Calculated properties

- Ti3Rh6Sn2Ge (space group Immm): optB88-vdW (remark: doubtful: it includes the strain energy of another functional's geometry) ΔH$_{mix}$ relative to TiRh$_2$Sn (I4/mmm) and TiRh$_2$Ge (I4/mmm) -1.133 meV per atom